Computed values

| crystal | space group | system | theory | mean outward shift of the defect site's first shell of neighbours [Å] | largest shift of a host atom [Å] |
|---|---|---|---|---|---|
| FePt12In3 | P4/mmm, tetragonal | neutral In-on-Pt antisite (In_{Pt}) (site 5 of 5), 32-site supercell | DFT (r2SCAN) | 0.035 | 0.180 |
| Ra2ScPtO6 | Fm-3m, cubic | neutral O-site vacancy (V_{O}), 40-site supercell | DFT (r2SCAN) | 0.131 | 0.198 |
| Ti2V2CrC5 | R3m, rhombohedral | neutral vanadium-on-Cr antisite, 40-site supercell | DFT (PBEsol) | 0.015 | 0.121 |
| TaNbC2 | R-3m, rhombohedral | neutral Ta-on-Nb antisite (Ta_{Nb}), 32-site supercell | DFT (r2SCAN) | -0.014 | 0.014 |